[MACE-MPA-0 (machine-learned potential)] ZnSc2CSn (P4/mmm, tetragonal): Hill shear modulus = 58.17 GPa, Hill Young's modulus EH = 141.8 GPa, elastic constant C11 = 153.7 GPa, elastic constant C12 = 41.51 GPa, elastic constant C13 = 48.66 GPa, elastic constant C33 = 173.1 GPa
[RS-DDH] RbKZnTe (F-43m, cubic), with the lattice vectors of RbKHgTe: calculated band gap = 2.47 eV
[MACE-MPA-0 (machine-learned potential)] Cr2Ir3Zn (P4/mmm, tetragonal) (remark: without LO-TO splitting): highest optical phonon frequency at Γ = 286 cm-1
[PBEsol] Sr2SnPbO6 (C2/m, monoclinic) (remark: doubtful): reciprocal of the direction-averaged inverse hole effective mass = 1.879 m₀